DFT results

## LiCa2Mg12Ni4AlO20 (space group P-1)
r2SCAN+U+rVV10 results
theoretical electronic band gap: 3.77 eV

## kagome FeSn (space group P6/mmm), (20-21) surface
r²SCAN results
surface energy σ: 1.11 J m⁻²

## AcSc7In8F48 (space group R-3)
GGA-PBEsol results
formation energy per atom: -3.23 eV atom⁻¹

## ZnBe4Se5(530) surface (space group Cmc21)
r2SCAN+rVV10 results
surface energy σ: 0.60 J m⁻²